## Ti$_{4}$Hf$_{3}$N$_{7}$ in I4mm, #107
WC results
density of states within about 0.4 eV of the Fermi level: 0.396 states/eV per atom

## Mn$_{2}$GaLiO$_{6}$ in R3, #146, neutral lithium vacancy (VLi), 40-atom cell, chemical potentials of the pure elements
r2SCAN+rVV10 results
remark: doubtful: it includes the strain energy of another functional's geometry
formation energy: 5.42 eV

## NbWMo2C2 in P21, (001) surface, 18.2 Å film
SOGGA results
density of states within about 0.2 eV of the Fermi level: 0.613 states/eV per atom

## BiInPt$_{2}$Ti$_{2}$ in I$\bar{4}$2d, #122, (110) face, slab thickness = 6.6 Å
HSE06 results
calculated band gap: 0.00 eV

## GaCu$_{2}$Ca$_{2}$ in Immm, #71
mBEEF results
density of states within about 0.2 eV of the Fermi level: 0.457 states/eV per atom

## ZnSnAsSb in Cc, Hg substituting for Zn, 1 in 8
PBEsol results
calculated gap between filled and empty levels: 0.000 eV

## Au$_{6}$HfMg$_{5}$ in C2/m, #12, (100) face, slab thickness = 13.9 Å
r2SCAN results
work function: 4.09 eV

## Mo$_{2}$TiS$_{6}$ in Cm, #8
TM results
density of states within about 0.4 eV of the Fermi level: 0.378 states/eV per atom